Co substituting for Ni at the Σ7 (321)[-111] symmetric tilt grain boundary in CsCl-type NiAl, 1.09 solute atoms per nm²
functional: DFT-LDA
remark: the functionals differ on the solute's moment
magnetic moment of the Co solute: 0.00 μB

Co substituting for Al at the Σ9 (221)[1-10] symmetric tilt grain boundary in CsCl-type RuAl, 1.25 solute atoms per nm²
functional: DFT-LDA
remark: the functionals differ on the solute's moment
magnetic moment of the Co solute: 0.82 μB

Co substitutionals on Si sites at the (101) TB in C54 TiSi<sub>2</sub>, 2.49 solute atoms per nm², with a the shortest axis and c the longest
functional: DFT-LDA
remark: the functionals differ on the solute's moment
magnetic moment of the Co solute: 0.31 μB